{"formula": "Ag₃P₂O₇", "sg": "Imma, No. 74", "xc": "DFT-r2SCAN", "magnetic moment per atom [μB per atom]": 0.0}
{"formula": "Sc₆O₅", "sg": "C2/m, No. 12", "xc": "DFT-r2SCAN", "PDOS(EF) of scandium 3d orbitals per eV per atom of Sc": 0.77, "PDOS(EF) of oxygen 2p orbitals per eV per atom of O": 0.064}
{"formula": "K3Na2LiI6", "sg": "C2/m", "xc": "r2SCAN+rVV10", "heat of formation [eV per atom]": -1.5}
{"formula": "EuNiH₃", "sg": "Pm3̄m, No. 221", "xc": "DFT-r2SCAN", "Fermi-level density of states [per eV per atom]": 0.43}
{"formula": "Ti₂GaAl₅", "sg": "Pbam, No. 55", "xc": "DFT-r2SCAN", "bare intraband plasma frequency ħω_p [eV]": 5.28, "lowest bare plasma energy over all polarisations [eV]": 5.04, "lowest bulk plasmon energy [eV]": 16.45, "solar absorptance αs (opaque) [%]": 41, "visible light transmittance of a 10 nm film [%]": 25, "bandwidth of hyperbolic dispersion [eV]": 0.00}
{"formula": "Nb₃Au", "sg": "Cmmm, No. 65", "xc": "DFT-r2SCAN", "average Bader volume of Nb [Å3]": 17.0, "average Bader volume of Au [Å3]": 19.9}
{"formula": "Li₄MnVW₂O₁₂", "sg": "P1, No. 1", "xc": "r2SCAN+U shifted to the HSE06 gap", "refractive index extrapolated to infinite wavelength": 2.24, "high-frequency dielectric constant ε∞": 5.03, "index of refraction at 589 nm": 2.35, "long-wavelength birefringence": 0.106, "birefringence Δn at 589 nm": 0.130, "direct absorption edge (α = 1 μm⁻¹) [eV]": 3.01}
{"formula": "Ti3Fe4As4", "sg": "Pm", "xc": "DFT-r2SCAN", "magnetic moment per atom [μB per atom]": 0.0}
{"formula": "MgZrTeO₆", "sg": "P3̄1c, No. 163", "xc": "DFT-r2SCAN", "nearest-neighbour bond length d(Te–O) [angstrom]": 1.93, "nearest-neighbour bond length d(Zr–O) [angstrom]": 2.10, "nearest-neighbour bond length d(Mg–O) [angstrom]": 2.19}
{"formula": "Rh3PdPt3", "sg": "R-3", "xc": "DFT-r2SCAN", "first-neighbor distance r(Rh–Rh) [angstrom]": 2.68, "nearest-neighbour bond length d(Rh–Pt) [angstrom]": 2.71, "nearest-neighbour bond length d(Rh–Pd) [angstrom]": 2.72}
{"formula": "RbLaPdO3", "sg": "C2/m", "xc": "DFT-r2SCAN", "convex hull distance ΔE_hull [meV/atom]": 0.0, "energy of cohesion [eV per atom]": 5.05, "volumetric mass density [g cm⁻³]": 6.19}
{"formula": "ScZnSi", "sg": "P63/mmc", "xc": "DFT-r2SCAN", "Vzz at the Zn nucleus [×10²¹ V/m²]": 3.13, "quadrupole asymmetry parameter for zinc": 0.00, "unsigned quadrupole coupling constant (QCC) of Zn [MHz]": 9.22, "maximum zinc nuclear quadrupole resonance (NQR) frequency [MHz]": 2.77, "Vzz at the Si nucleus [×10²¹ V/m²]": 0.03}
{"formula": "Zr₂SnN", "sg": "P6₃/mmc, No. 194", "xc": "DFT-r2SCAN", "average Bader volume of Zr [Å3]": 14.5, "average Bader volume of Sn [Å3]": 27.5, "average Bader volume of N [Å3]": 12.7}
{"formula": "RbSr₂PuO₅", "sg": "Immm, No. 71", "xc": "DFT-r2SCAN", "DOS effective mass md* of the conduction band [m_0]": 23, "effective density of states for electrons at T = 300 K [cm^-3]": 2.7e+21, "energy separation to the next conduction band of the same spin [eV]": 0.10, "hole effective mass [m_0]": 3.7, "valence band DOS mass [m_0]": 4.6, "effective density of states in the valence band at 300 K [cm^-3]": 2.5e+20}
{"formula": "Na₃SmMn₃O₃(AsO₄)₃", "sg": "P6₃/m, No. 176", "xc": "r2SCAN+U", "TC without 4f moments [K]": 35, "MFA critical temperature neglecting the 4f magnetic moments [K]": 129, "Curie-Weiss temperature ΘCW (4f moments not included) [K]": 129, "bandwidth of spin-wave excitations [meV]": 34, "spin-wave stiffness constant D [meV Å²]": 14, "micromagnetic exchange constant [pJ/m]": 0.21}
{"formula": "CuAl₃", "sg": "Pnma, No. 62", "xc": "DFT-r2SCAN", "single-crystal elastic constant C44 [GPa]": 43.5, "single-crystal elastic constant C55 [GPa]": 60.3, "single-crystal elastic constant C66 [GPa]": 50.6}
{"formula": "Li₂AgIn₈", "sg": "P4/mmm, No. 123", "xc": "DFT-r2SCAN", "average Bader charge of Li [e]": 0.88, "average Bader charge of Ag [e]": -0.54, "average Bader charge of In [e]": -0.15}
{"formula": "Hg2GeSe", "sg": "Pmn21", "xc": "r2SCAN+rVV10", "average imaginary part of the interband relative permittivity (800–2500 nm)": 26}
{"formula": "Nb₂VRh₅", "sg": "Pbam, No. 55", "xc": "DFT-r2SCAN", "Vzz at the Nb nucleus [×10²¹ V/m²]": -1.16, "quadrupole asymmetry parameter for niobium": 0.54, "unsigned quadrupole coupling constant (QCC) of Nb [MHz]": 8.99, "maximum niobium nuclear quadrupole resonance (NQR) frequency [MHz]": 1.46, "Vzz at the V nucleus [×10²¹ V/m²]": -2.01, "quadrupole asymmetry parameter for vanadium": 0.87}
{"formula": "beta-MoO₃", "sg": "P2₁/c, No. 14", "xc": "DFT-r2SCAN", "me* [m_0]": 0.67}
{"formula": "Ba6Au2Al", "sg": "Fmmm", "xc": "r2SCAN+rVV10", "Vzz at the Al nucleus [×10²¹ V/m²]": 0.42, "quadrupole asymmetry parameter for aluminum": 0.25, "unsigned quadrupole coupling constant (QCC) of Al [MHz]": 1.50, "maximum aluminum nuclear quadrupole resonance (NQR) frequency [MHz]": 0.445}
{"formula": "Cu₈Zn₂Si", "sg": "C2/m, No. 12", "xc": "DFT-r2SCAN", "Fermi-level density of states [per eV per atom]": 0.26}
{"formula": "ErRu2Ge2", "sg": "I4/mmm", "xc": "DFT-r2SCAN", "heat of formation [eV per atom]": -0.7}
{"formula": "Ba₉Nb₂O(CN₂)N₈", "sg": "P1̄, No. 2", "xc": "DFT-r2SCAN", "bulk elastic modulus [GPa]": 60}